Calculated properties

When ZnGe(PO4)2 (C2/m) (at 300 K) is calculated with DFT-r2SCAN, the wavenumber below which modes carry 50% of the heat in a polycrystal with 100 nm grains is 150 cm⁻¹ and the wavenumber below which modes carry 90% of the heat in a polycrystal with 100 nm grains is 353 cm⁻¹.
When Y₃BiO₃ (C2/m, No. 12) is calculated with DFT-r2SCAN, the Y-projected mean phonon frequency is 166 cm⁻¹, the Bi-projected mean phonon frequency is 81 cm⁻¹ and the O-projected mean phonon frequency is 372 cm⁻¹.
We ran DFT-r2SCAN on BaSbO2Cl (Cmcm) and found that its Ba-projected mean phonon frequency is 98 cm⁻¹, its Sb-projected mean phonon frequency is 169 cm⁻¹, its O-projected mean phonon frequency is 394 cm⁻¹ and its Cl-projected mean phonon frequency is 130 cm⁻¹.
We ran DFT-r2SCAN on rhombohedral K2Sn2O3 (R-3m) (remark: has imaginary modes) and found that its electronic part of the relative permittivity (ε_el) is 4.63, its refractive index n is 2.15, its optical anisotropy Δn is 0.208, its reflectance R (hν < E_g) is 0.133, its electronic polarizability α_e is 19.5 Å³ per formula unit and its highest LO frequency of the IR-active modes is 756 cm⁻¹.
We ran r2SCAN+rVV10 and r2SCAN on Ge₂TeSe (R3m, No. 160) and found that its average ion-clamped dielectric constant is 15.73.
We ran r2SCAN+rVV10 on Ca₂ZnSb₂ (Cmc2₁, No. 36) and found that its potential-well depth of the polar phase (upper limit) is 42.7 meV/atom and its excess energy of the non-polar reference phase over the polar crystal is 42.7 meV/atom.
We ran HSE06 with spin–orbit coupling on free holes in LaTiTaO₆ (C2, No. 5) and found that its 300 K Seebeck coefficient when doped to 1e+18 carriers per cubic centimeter is 672 uV/K, its 300 K Seebeck coefficient when doped to 1e+19 carriers per cubic centimeter is 475 uV/K, its 300 K Seebeck coefficient when doped to 1e+20 carriers per cubic centimeter is 283 uV/K and its 300 K Seebeck coefficient when doped to 1e+21 carriers per cubic centimeter is 122 uV/K.
When Tb₃ReO₇ (Amm2, No. 38) is calculated with r2SCAN and HSE06, the maximum thickness-shear-mode (TSM) coupling coefficient k² is 7.0 %, the maximum effective transverse piezoelectric coefficient e_31,f is 1.01 C/m2 and the maximum piezoelectric energy-harvesting figure of merit (FOM) is 5.3 GPa.